Calculated properties

Tricarbonyl(trimethylenemethane)ruthenium adsorbed on a full inhibitor layer of methanesulfonic acid (bound by MeSO3H → CH3SO3* + ½ H2; 5.6 per nm²), less one molecule per cell, on bare TiN(100) (1.78 nm² cell) was studied in r2SCAN+rVV10 (remark: its electronic state is in doubt), where its closest H···O contact, H of the molecule to O of an inhibitor equals 2.19 Å, its vertical distance of the precursor's Ru above the undisturbed layer's highest heavy atom equals 2.1 Å and its Bader charge of the adsorbate equals 0.00 e.